DFT results

[LAK on r²SCAN geometries] am-InGaZnO4, O vacancy holding one H (charge 0; with one electron trapped on metals) (remark: not checked against measurements; a learned potential made the glass; such forms are almost never the stable ones; most sites may ionize in a larger cell; some sites aren't minima in HSE06; some sites ionize in HSE06; some sites have a separate and much higher structure than the next lower charge's): rms width of the whole ESR spectrum from In, Ga and H hyperfine splittings (mean of 34 sites) = 324.6 mT, second-moment width √M_2 of the whole EPR spectrum from In, Ga and H hyperfine couplings (lowest of 34 sites) = 8.9 mT, square root of the second central moment of the full In, Ga and H EPR hyperfine pattern, maximum over 34 sites = 824.8 mT, site-to-site scatter (1σ, 34 sites) in the standard deviation of the entire EPR pattern arising from In, Ga and H hyperfine interactions = 244.8 mT
[optB88-vdW//rev-vdW-DF2] AlH(N(CH3)3)(a) → Al(N(CH3)3)(a) + H(a) over Al-terminated NiAl(100) (remark: this method puts whole depositions too far uphill): Δ_rE for separately adsorbed species = -0.40 eV
[HSE06 on r²SCAN geometries] a-InZnO (In:Zn = 1:2), In atom (bonded to 6 O; 2.25 Å from the defect) at an O vacancy with two H 4.1 and 4.2 Å away (charge 0; as two H on metals; the missing O was bonded to 4 In; the metals nearest to the vacant site are In at 2.3 Å, In at 2.6 Å, In at 2.6 Å, In at 2.8 Å and Zn at 3.0 Å) (remark: such values missed their lab check, which had only other elements; a learned potential made the glass): ¹¹⁵In NMR quadrupolar coupling parameter C_Q = -140 MHz
[HSE] cubic gallium(III) arsenide, Rh_i, net spin 1 μB at charge 0 and 0 μB at charge -1 (remark: such energies were too low in their lab check): vertical excitation energy from the defect level to the CBM, initial charge state -1 = 0.70 eV, photon energy of vertical emission on hole capture at charge -1, if radiative = 0.65 eV
[HISS] near-interface O vacancy with incorporated NH in model 2 of the a-SiO2/a-InGaZnO4 stack, 2.3 Å into the amorphous InGaZnO4 from interface 1 (remark: one site in one model; the defect moves or rebonds away from this site; an unsure charge correction; a lower structure may be missing; the passivant doesn't stay bonded at the defect; includes a wider rearrangement of the stack; not checked against measurements): binding energy with respect to a gas-phase NH radical (positive when bound) for E_F at the valence band edge of amorphous InGaZnO4 = 8.90 eV, binding energy relative to an isolated NH radical (positive if bound) with the Fermi level at midgap of amorphous InGaZnO4 = 2.28 eV
[PBEsol ΔSCF on r²SCAN+rVV10 geometries] α-cristobalite SiO2(101) surface with 4.9 single silanol groups per nm², C atom (in C8H22HfN3; bonded to 2 H, N and C; one of 4 alike) of the adsorbed product of the step O-Hf(NEt2)3* + NH3 → O-Hf(NH2)(NEt2)2* + HNEt2 (earlier: Hf(NEt2)4 binds at O-H and loses NEt2 as HNEt2), coverage 0.61 per nm² (remark: not checked against measurements; the product may have lower forms): core-level C 1s binding-energy shift (relative to C bonded to 2 H, N and C in gaseous Hf(NEt2)4, a mean over 8 such atoms) = 0.08 eV
[r²SCAN+rVV10] Si(100)-(2×1), with one H on each dimer atom, etch step H2O2(g) → H2O (near the surface, with no covalent bond to it) + O (on the site's neighbour Si and a further Si), with the surface's Si-Si and As-Si parted (the first reaction of H2O2 near the Si-Si back bond of (*Si)2(*SiH)SiH; doped with As; As in place of a subsurface Si, two bonds from the site), 1.18 nm² cell (remark: this method missed its lab check on barriers; a state is metallic, and so sensitive to the k-mesh; another bond may react more easily; for very heavy doping, and the dopant's effect is uncertain by about 0.1 eV): E_act (adsorbed reactants → TS) = 0.22 eV, ΔE_TS vs. isolated reactants = -0.13 eV, E_a (reverse) = 3.97 eV, overall E_a (max. rise from any state to a later state) = 0.22 eV
[HSE] beta-silicon carbide, nearest-neighbor Se_Si–V_Si pair, in the lowest form on its migration path (remark: not checked against measurements): lowest diagonal component of the elastic dipole tensor in its principal axes, for charge state +1 and a Fermi level at the valence band edge (positive if it swells the crystal) = -28.0 eV, intermediate principal value of the elastic dipole tensor (positive = expansive) for charge state +1, Fermi level at the VBM = -2.3 eV, P_1 in the +1 charge state for E_F = E_v (elastic dipole principal values ordered P_1 ≥ P_2 ≥ P_3, positive for dilatation of the crystal) = 4.8 eV